Crystal  Space group  Case  Method  Mean density of states in a window of roughly ±0.4 eV centred on EF [states/eV per atom]
CaPtGa  P-6m2  neutral Bᵢ center, cell size N_atoms = 36  r2SCAN  0.510